crystal  symmetry  system  method  remark  result
theta-TaN(0001) terminated by Ta  -  ordered monolayer of the phosphonic acid C12H27O3P (R-PO(OH)2 → RPO3H* + ½ H2, R = dodecyl)  BEEF-vdW on rev-vdW-DF2 geometries  not checked against measurements; the uncoated surface has a lower, rebuilt form; a small difference, which magnifies errors; at one density or more, a head's P has sunk onto the metal, so it's no plain phosphonate; at one density or more, a packing with broken molecules is lower, so the layer may not last; at one density or more, a proton has passed between the heads, so the equation gives their average form  incremental reaction energy per added molecule (3.84 → 4.48 nm⁻², negative if exothermic) -2.4 eV
hydroxylated α-Al2O3(1-102) with 4.1 terminal and 4.1 bridging OH per nm²  -  ordered monolayer of the aminosilane C12H29NSi (O-H* + R-SiMe2(NMe2) → O-SiMe2R* + HNMe2, R = octyl)  r2SCAN+rVV10 on rev-vdW-DF2 geometries  this kind of calculation missed its lab check  grafting density that minimizes the energy per molecule (candidates 2.05 and 2.74) 2.05 molecules/nm²
glassy As2Se3  -  reaction Se-Se + HCl → Se-Cl + H-Se of one molecule with one Se-Se bond, representative 2.35 Å Se–Se bond, attacked Se with 1 Se + 1 As neighbours, leaving Se with 1 Se + 1 As at 103° to the bond  r2SCAN+rVV10  not checked against measurements; a learned potential made the glass  relative energy ΔE of the reactant complex (free gas + empty glass = 0) -0.18 eV
gas-phase dissociative ionization e⁻ + CoCp(PMe3) → Co(PMe3) + Cp⁺ + 2 e⁻  -  -  r2SCAN-D4//ωB97X-D3(BJ)  not checked against measurements; a ground state's spin is unsure  thermodynamic threshold (T = 0 K) 12.19 eV
IrSi  Pnma  interstitial P (P_i) diffusion, in its stable configuration P displaces Si and occupies its site, along [010], where diffusion is fastest, P2 pressure of 1 bar, dilute limit assumed, compound formation neglected  RPBE + harmonic transition-state theory on rescaled r2SCAN geometries and vibrations  not checked against measurements; the lowest interstitial has a host atom off its site, which may take a high barrier to reach; in the undisturbed crystal it would dissolve less, bind to vacancies more strongly and perhaps move faster; one saddle of the network is mostly a move of host atoms, with an assumed prefactor; one hop wasn't confirmed by a DFT saddle, so a barrier may be higher  log₁₀ of the permeability Φ (atoms m⁻¹ s⁻¹) at 100 °C -15.5; log₁₀ of the permeability Φ (atoms m⁻¹ s⁻¹) at 400 °C -0.9; log₁₀ of the permeability Φ (atoms m⁻¹ s⁻¹) at 800 °C 5.8
aqueous conversion of [La(C3H3O4)(H2O)8]²⁺ (tricapped trigonal prismatic, singlet, ligand bound by 1 carboxyl O, protonated at carboxyl O) to [La(C3H3O4)(H2O)7]²⁺ (square antiprismatic, singlet, ligand bound by 1 carboxyl O, protonated at carboxyl O)  -  balanced by liquid water; ligand, in any protonation state: malonate  ωB97M-V/SMD//B3LYP-D4 with no outer waters  not checked against measurements  change in standard Gibbs free energy at 25 °C -2.2 kJ mol⁻¹
sixfold-coordinated site on the α-AlF3 (01-12) surface  -  reaction Al* + 3 F* + iPrOH(g) → Al vacancy + AlF2(OiPr)(g) + HF(g) at a top Al atom (originally bonded to 6 F), cell area 1.92 nm²  HSE06-D3(BJ)//r2SCAN+rVV10  r2SCAN+rVV10 missed its lab check on which materials etch  overall reaction energy per atom removed 5.73 eV
slab model of the orthorhombic Pca21 ZrO2 (011) surface (free-standing, 6 cation layers)  -  polar axis ∥ c, adsorbate-free  PBEsol on r2SCAN+rVV10 geometries  not checked against measurements; includes the effect of the field from its faces' net charge; it may have no barrier to the lower form; only metastable  surface excess energy per unit area relative to the parent crystal, averaged over both sides 1.665 J/m^2; excess energy over the monoclinic bulk crystal (space group P21/c) 707.4 meV per cation
β-Ga2O3  C2/m  Zr_Ga-Va_O, CN(Ga site) = 6 O at 2.00 Å on average, CN(O site) = 3 Ga at 1.87 Å on average, total moment 1 μ_B in the +2 charge state and 0 μ_B in the +1 charge state, using the metastable structure of the +2 charge state  DD-r2SCAN  one charge is never the lowest (negative U); the pair isn't bound at some charges; such values missed their lab check  Eem^vert (e⁻ capture, initial q = +2) 1.66 eV; vertical absorption energy for exciting an electron from the defect at charge +1 to the conduction band 4.62 eV
RuTi  Pm-3m  vacancy-mediated migration of Li, Ti-site species + V_Ti pair, chemical-potential range cut off by elemental precipitation or spontaneous vacancies, stability against other compounds not imposed  r2SCAN  this method missed its lab check; may not be converged with the cell's size; an upper bound; diffusion in real samples may be far faster  activation energy of diffusion with equilibrium vacancies, Ru-rich 5.19 eV; activation energy of diffusion with equilibrium vacancies, Ti-rich 6.89 eV
glassy La2Si2O7  -  reaction Si-O + CH3OH → Si-OCH3 + H-O of one molecule with one Si-O bond, one Si–O site (1.62 Å) chosen for a low transition state, Si attacked and bonded to 4 O, O leaving and bonded to 1 Si and 2 La at 85° and 125° to the bond, measured in the product  r2SCAN+rVV10  a learned potential made the glass; other bonds change too  distance of the departing oxygen atom from the attacked silicon atom 3.05 Å; distance from the molecule-derived O to the attacked Si site 1.68 Å; distance between the O of the molecule and the transferred H 2.86 Å; distance d(O–H) between the leaving and transferred atoms 0.98 Å
GaN  -  Li_Ga-S_N, charge +1, spin 1, about Cs symmetry, nucleus: Ga with 3 N at 1.91 to 1.93 Å and 1 S at 2.29 Å, 4.87 Å from the atom with the most spin  PBEsol on HSE06 geometries  -  e²qQ/h for ⁶⁹Ga 33.0 MHz; spin-up minus spin-down electron count in the atom's Voronoi cell 0.005 electrons